DFT results

Within r2SCAN meta-GGA, Cs2F6NaRh (space group No. 225) (+3% biaxial strain in the (001) plane) is found to have an εs of 7.6.